Computed values

| formula | system | method | remark | result |
|---|---|---|---|---|
| amorphous SiO2 with 2.1 OSiMe3 and 2.1 OH per nm² | etch step (*O)3Si(OSi(CH3)3) + HF(g) + HF(g) → (*O)2SiF(OSi(CH3)3) + *OH + HF(g) (HF breaking the Si-O back bond, with a second HF as the proton's relay), at the Si that starts bonded to O at 1.60, O at 1.60, O at 1.66 and O at 1.66 Å, whose 1.66 Å bond breaks, 1.45 nm² cell | HSE06-D3(BJ)//r2SCAN+rVV10 | one patch of a glass that a learned potential made; one site of one small amorphous model; the reference surface relaxed to a lower form | slab LUMO energy vs. vacuum after reaction, with any gas-phase product removed -0.86 eV |
| 4H-SiC(000-1), with one H on each top C atom | etch step (*Si)3CH + HF(g) → (*Si)3CF + H2(g) (HF replacing H), 0.98 nm² cell | HSE06-D3(BJ)//r2SCAN+rVV10 | on the hexagonally stacked one of this polytype's two terraces | slab LUMO energy vs. vacuum after reaction, with any gas-phase product removed -1.44 eV |
| (2×1) dimer reconstruction of silicon (100) bearing one chemisorbed hydrogen atom on each dimer atom | reaction Si-H* + InCp → Si-In* + CpH (ligand exchange on a hydrogen-ended surface), cell area 1.18 nm² | HSE06-D3(BJ)//r2SCAN+rVV10 | its k-points omit Γ, so the gap may be too wide | energy of the slab's lowest unoccupied state relative to the vacuum level after reaction and removal of any gas-phase product -3.10 eV |